Crystal  Functional  Remark  Minimum energy thermochemically required for the reaction at 0 K [eV]
e + SiH → Si+ + H- + e (ion-pair production, gas phase)  ωB97M-V//ωB97X-D3(BJ)  not checked against measurements  10.23
gas-phase dissociative electron attachment e⁻ + TiCl(OMe)2 → TiCl(OMe)⁻ + OCH3  PBE0-D3(BJ)//ωB97X-D3(BJ)  not checked against measurements  3.73
LuH2⁻ formation by electron attachment to gas-phase LuH3 with loss of a neutral hydrogen atom  r²SCAN-D4//ωB97X-D3(BJ)  not checked against measurements  2.15
the gas-phase ion-pair formation e⁻ + TiCpBr → TiCp⁺ + Br⁻ + e⁻  ωB97M-V//ωB97X-D3(BJ)  not checked against measurements  7.03